Computed values

At the harmonic transition-state theory on optB88-vdW//rev-vdW-DF2 level, the elementary step MoOCl4* → MoOCl3* + Cl* on NH-covered Mo(110) with 5.3 preadsorbed NH per nm² (A = 1.12 nm²) (remark: the same calculation in rev-vdW-DF2 missed its lab check on clean surfaces' barriers; the layer rearranges into a higher form than its reference, and a lower one may exist; no saddle, as the path falls straight to the products; may be too fast, as any rise to the separated fragments isn't counted) shows a log10 of the unblocked reaction probability per gas-surface encounter at 300 °C (no blocking by the layer) of 0.0.